Computed values

| Compound | Symmetry | Theory | Remark | Magnetic moment [μB/atom] |
|---|---|---|---|---|
| In1 Ni1 Th1 | P-62m | r2SCAN+rVV10 | - | 0.00 |
| HfSbTe | P4/nmm | DFT (r2SCAN) | - | 0.00 |
| TaVC | P3m1 | DFT (r2SCAN) | - | 0.00 |
| Al2 H4 Mg2 O9 Si1 | P2$_1$ | r2SCAN+rVV10 | - | 0.00 |
| Ba1 La2 O7 Sc2 | P4$_2$/mnm | hybrid DFT (HSE06) | - | 0.00 |
| N6 Y5 Zr1 | C2/m | DFT (r2SCAN) | - | 0.00 |
| Co2 Ga9 Sc3 | Immm | DFT (r2SCAN) | - | 0.00 |
| CuHg2AlS4 | I-4 | DFT (r2SCAN) | - | 0.00 |
| Au7 Mn1 | I4/mmm | DFT (r2SCAN) | the magnetic order is undecided | 0.56 |
| chalcopyrite silver gallium selenide | - | r2SCAN+rVV10 | - | 0.00 |
| Fe1 In2 Mn1 | P4/mmm | DFT (r2SCAN) | - | 0.00 |
| Cs$_2$S$_3$ (dicesium trisulfide) | Cmc2$_1$ | DFT (r2SCAN) | - | 0.00 |